Computed values

Calculations on La on Hf's site in HfO2 (Pca21) (charge +2, spin 3/2, about C1 symmetry, nucleus: Hf with 7 O at 2.01 to 2.21 Å, 2.19 Å from the atom with the most spin) with PBEsol on HSE06 geometries (remark: a lower, rearranged state exists; the ground state is unsure; the defect's images may have set the spin's place; the electron may be partly the host's own; the isotropic part lacks core polarization) yield a Hf-177 isotropic HFCC of -8.03 MHz and a dipolar ¹⁷⁷Hf hyperfine coupling constant T (A∥ = a_iso + 2T) of -0.15 MHz.